Compound, Space group, Theory, Result
Co5InGa4, P4/mmm, DFT (r2SCAN), net magnetic moment μ 0.10 μ_B/atom
KLaCu2Sb2, "C2/m, no. 12", DFT (r2SCAN), mass density 5.78 g/cm^3; formation energy ΔEcp relative to the most competing phases 33 meV/atom; atomisation energy per atom 3.62 eV/atom; DOS at EF 0.037 per eV per atom
SrSb, "P63/mmc, no. 194", DFT (r2SCAN), formation energy from the elements -1.15 eV/atom
CsMgH3, "R-3m, no. 166", DFT (r2SCAN), net magnetic moment μ 0.00 μ_B/atom
Au2V2F15, "C2/m, no. 12", r2SCAN+U, formation energy from the elements -2.13 eV/atom
Li2Fe4O7, "P21, no. 4", r2SCAN+U, largest site-resolved magnetic moment 3.69 μ_B; Js 0.00 T; magnetic energy difference ΔE = E_other − EFM (lowest-energy other order) -285 meV per magnetic atom
Rh4AsTe7, "R3, no. 146", optB86b-vdW, net magnetic moment μ 0.00 μ_B/atom
Ca2MnTiN4, "R-3m, no. 166", DFT (r2SCAN), mass density 4.44 g/cm^3; formation energy ΔEcp relative to the most competing phases 29 meV/atom; atomisation energy per atom 5.14 eV/atom
RbLi3TiS4, "P2, no. 3", r2SCANh, volume per atom 25.9 Å3/atom
CrSbS3, Pnma, a test of r2SCAN's magnetic order (no splitting calculated), mean AM spin splitting at the HSE06 level 0.000 eV
orthorhombic YFeO3, -, r2SCAN+U, bulk modulus B0 193 GPa
Ba3Fe2O7, "Ccce, no. 68", "r2SCAN+U fit to orders, mean field", TC^MFA (total-energy mapping) 518 K